Simulation summary

[LAK on r²SCAN geometries] Ga2O3 (amorphous), O atom (bonded to 3 Ga; 2.83 Å from the defect) (the lower in coupling of 2 such) at an O vacancy holding one H (charge +1; as H on metal; the missing O was bonded to 3 Ga; nearest metals Ga at 1.8 Å, Ga at 2.0 Å, Ga at 2.9 Å, Ga at 3.0 Å and Ga at 3.4 Å) (remark: such values missed their lab check; a learned potential made the glass): ¹⁷O NMR quadrupolar coupling parameter C_Q = 4.76 MHz
[rev-vdW-DF2] solid Sn(iPr-amd)2, crystalline molecular solid, Pbca phase, Z = 8 per primitive cell (remark: this method missed its lab check on differences between like compounds): zero-point contribution to ΔH_sub = -3.1 kJ mol⁻¹